{"compound": "C monomer on Ru(101̄0)", "method": "RPBE", "remark": "not checked against measurements; the program warned about an electronic state; the slab's magnetism may be an artefact", "adsorption energy referenced to the isolated gas-phase atom (negative if bound) [eV]": -6.941}
{"compound": "a single Ti adatom on Ta(100)", "method": "DFT-PBEsol", "remark": "the same calculation in r2SCAN+rVV10 missed its lab check on metal adatoms", "adsorption energy referenced to the isolated gas-phase atom (negative if bound) [eV]": -5.361}
{"compound": "single cobalt adatom on gold (111) subjected to 1.5% in-plane biaxial compression", "method": "RPBE", "remark": "the same calculation in r2SCAN+rVV10 missed its lab check on metal adatoms", "adsorption energy referenced to the isolated gas-phase atom (negative if bound) [eV]": -2.254}
{"compound": "single Ru adatom on a pseudomorphic Ru monolayer on W(110)", "method": "RPBE", "remark": "the same calculation in r2SCAN+rVV10 missed its lab check on metal adatoms; the clean slab's structure differs between functionals; the added element's arrangement is assumed", "adsorption energy referenced to the isolated gas-phase atom (negative if bound) [eV]": -4.782}
{"compound": "single adatom of W on Mo(110) with one quarter of its top-layer sites taken by Ga", "method": "r2SCAN+rVV10", "remark": "this method missed its lab check on metal adatoms; the added element's arrangement is assumed", "adsorption energy referenced to the isolated gas-phase atom (negative if bound) [eV]": -6.044}
{"compound": "single Co adatom on one layer of pseudomorphic Ni on Cu(111)", "method": "DFT-PBEsol", "remark": "the same calculation in r2SCAN+rVV10 missed its lab check on metal adatoms; the added element's arrangement is assumed", "adsorption energy referenced to the isolated gas-phase atom (negative if bound) [eV]": -4.537}
{"compound": "single titanium adatom on rhodium (111) subjected to 3% in-plane biaxial compression", "method": "RPBE", "remark": "the same calculation in r2SCAN+rVV10 missed its lab check on metal adatoms", "adsorption energy referenced to the isolated gas-phase atom (negative if bound) [eV]": -5.792}
{"compound": "individual Co ad-atom on Co(0001) whose topmost layer has one in four atoms replaced by Pt", "method": "RPBE", "remark": "the same calculation in r2SCAN+rVV10 missed its lab check on metal adatoms; the added element's arrangement is assumed", "adsorption energy referenced to the isolated gas-phase atom (negative if bound) [eV]": -3.317}
{"compound": "Al/ML-WS₂ (single adatom) at 1.5% biaxial tension", "method": "rev-vdW-DF2", "remark": "the same calculation in r2SCAN+rVV10 missed its lab check on metal adatoms", "adsorption energy referenced to the isolated gas-phase atom (negative if bound) [eV]": -1.209}
{"compound": "Co/Ir(111) (single adatom, 3% biaxial tensile strain)", "method": "RPBE", "remark": "the same calculation in r2SCAN+rVV10 missed its lab check on metal adatoms", "adsorption energy referenced to the isolated gas-phase atom (negative if bound) [eV]": -3.742}
{"compound": "single hafnium atom supported on bare α-Al₂O₃(0001)", "method": "rev-vdW-DF2", "remark": "the same calculation in r2SCAN+rVV10 missed its lab check on metal adatoms; the adatom is metastable, as it's lower once it enters or rearranges the surface", "adsorption energy referenced to the isolated gas-phase atom (negative if bound) [eV]": -4.509}
{"compound": "isolated Pd adatom on fully H-terminated diamond(111), one H per top C atom", "method": "DFT-PBEsol", "remark": "the same calculation in r2SCAN+rVV10 missed its lab check on metal adatoms", "adsorption energy referenced to the isolated gas-phase atom (negative if bound) [eV]": -1.137}